DFT results

* Si2GeSn (space group P-6m2), Bi substituting for Sn, 1 in 8: DFT (r2SCAN) substitution energy 1.0 eV